r2SCAN+rVV10 predicts that C11H19Cl2FeN2PS [P-1] has a Cl 3p electron count per atom (filled states) of 5.6 and an occupied Cl 3p band center relative to the valence band maximum of -3.49 eV. r2SCAN+rVV10 gives rhombohedral Bi2GeTe4 [R-3m] a Bi 6s electron count per atom (filled states) of 2.0, an occupied Bi 6s band center relative to the valence band maximum of -10.93 eV, a Bi 6p electron count per atom (filled states) of 2.6, a Ge 4s electron count per atom (filled states) of 1.9, an occupied Ge 4s band center relative to the valence band maximum of -7.18 eV and a Ge 4p electron count per atom (filled states) of 2.1. r²SCAN predicts that CrCu3Au12 [P4/mmm] has a Cr 3d electron count per atom (filled states) of 5.0, a centroid of the occupied Cr 3d PDOS (E_F = 0) of -1.47 eV, a Cu 3d electron count per atom (filled states) of 9.8, a centroid of the occupied Cu 3d PDOS (E_F = 0) of -2.30 eV, an Au 5d electron count per atom (filled states) of 9.7 and a centroid of the occupied Au 5d PDOS (E_F = 0) of -4.65 eV. r²SCAN predicts that Yb2Co17 [P63/mmc] has an Yb 5d electron count per atom (filled states) of 2.5, a centroid of the occupied Yb 5d PDOS (E_F = 0) of -3.25 eV, an Yb 4f electron count per atom (filled states) of 13.6, a centroid of the occupied Yb 4f PDOS (E_F = 0) of -0.64 eV, a Co 3d electron count per atom (filled states) of 7.7 and a centroid of the occupied Co 3d PDOS (E_F = 0) of -2.90 eV. r²SCAN predicts that orthorhombic niobium cobalt phosphide (NbCo2P) [Pnma] has a Nb 4d electron count per atom (filled states) of 4.4, a centroid of the occupied Nb 4d PDOS (E_F = 0) of -3.18 eV, a Co 3d electron count per atom (filled states) of 7.9, a centroid of the occupied Co 3d PDOS (E_F = 0) of -2.35 eV, a P 3p electron count per atom (filled states) of 3.7 and a centroid of the occupied P 3p PDOS (E_F = 0) of -5.95 eV. r²SCAN gives hexagonal intermetallic BaHfAu2Ga2 [P-6m2] a Ba 5p electron count per atom (filled states) of 6.0, a centroid of the occupied Ba 5p PDOS (E_F = 0) of -14.05 eV, a Hf 5d electron count per atom (filled states) of 3.0, a centroid of the occupied Hf 5d PDOS (E_F = 0) of -2.93 eV, an Au 5d electron count per atom (filled states) of 9.6 and a centroid of the occupied Au 5d PDOS (E_F = 0) of -5.36 eV. r2SCAN+U predicts that triclinic iron plutonium fluoride (FePuF6) [P-1] has a Fe 3d electron count per atom (filled states) of 5.5, an occupied Fe 3d band center relative to the valence band maximum of -7.94 eV, a Pu 6d electron count per atom (filled states) of 0.8, an occupied Pu 6d band center relative to the valence band maximum of -5.86 eV, a Pu 5f electron count per atom (filled states) of 5.1 and an occupied Pu 5f band center relative to the valence band maximum of -0.55 eV. r²SCAN predicts that orthorhombic CmRhIr [Imma] has an Ir 5d electron count per atom (filled states) of 7.9 and a centroid of the occupied Ir 5d PDOS (E_F = 0) of -2.84 eV. r²SCAN predicts that tetragonal intermetallic Au4ZnBi [P4/mmm] has an Au 5d electron count per atom (filled states) of 9.8, a centroid of the occupied Au 5d PDOS (E_F = 0) of -4.57 eV, a Zn 3d electron count per atom (filled states) of 10, a centroid of the occupied Zn 3d PDOS (E_F = 0) of -7.88 eV, a Bi 6s electron count per atom (filled states) of 1.9 and a centroid of the occupied Bi 6s PDOS (E_F = 0) of -11.10 eV. r²SCAN gives monoclinic intermetallic Ca2Pd2Ga [C2/c] a Pd 4d electron count per atom (filled states) of 9.5, a centroid of the occupied Pd 4d PDOS (E_F = 0) of -3.18 eV, a Ga 4s electron count per atom (filled states) of 1.5, a centroid of the occupied Ga 4s PDOS (E_F = 0) of -6.22 eV, a Ga 4p electron count per atom (filled states) of 2.7 and a centroid of the occupied Ga 4p PDOS (E_F = 0) of -2.33 eV. r2SCAN+U gives monoclinic thallium lead neptunium chloride (TlPb2NpCl8) [P2/m] a Np 6d electron count per atom (filled states) of 1.6, a Np 5f electron count per atom (filled states) of 4.2, an occupied Np 5f band center relative to the valence band maximum of -0.31 eV, a Cl 3p electron count per atom (filled states) of 5.4 and an occupied Cl 3p band center relative to the valence band maximum of -3.02 eV. r²SCAN gives Zr4O [R-3] a Zr 4d electron count per atom (filled states) of 2.9, a centroid of the occupied Zr 4d PDOS (E_F = 0) of -1.56 eV, an O 2p electron count per atom (filled states) of 4.8 and a centroid of the occupied O 2p PDOS (E_F = 0) of -7.06 eV.